gas-phase ion-pair formation e⁻ + SiH3(NsBu2) → SiH2(NsBu2)⁺ + H⁻ + e⁻
functional: PBE0-D3(BJ)//ωB97X-D3(BJ)
remark: not checked against measurements
thermodynamic energy threshold E$_{thr}$ at 0 K: 8.97 eV